near-interfacial V_O defect with one H atom added, a-HfO₂ on a-In₂O₃, depth in a-HfO₂ = 2.0 Å, relative to interface 1 by HSE06 hybrid DFT (remark: one site in one model; a lower structure may be missing; the passivant doesn't stay bonded at the defect; not checked against measurements) -> H dissociation energy to interstitial H 5.4 Å into a-HfO₂, EF at the VBM of a-In₂O₃ 0.70 eV, Eb(H) referenced to H interstitial 5.4 Å inside a-HfO₂, bound > 0, EF = EC of a-In₂O₃ 0.70 eV